DFT results

r2SCAN meta-GGA predicts that AlPd2Y [P63/mmc] has an electron–phonon coupling constant λ of 0.38, a Σλ_ν/λ for the three lowest phonon branches (ν = 1–3) of 23 %, a superconducting transition temperature of 0.18 K, a Tc^aniso of 0.22 K, a McMillan superconducting critical temperature of 0.21 K and a Tc^AD of 0.22 K.
r2SCAN meta-GGA predicts that Bi3TeO7 [C2221] has a shortest Te–O bond length of 1.98 Å and a shortest Bi–O bond length of 2.24 Å.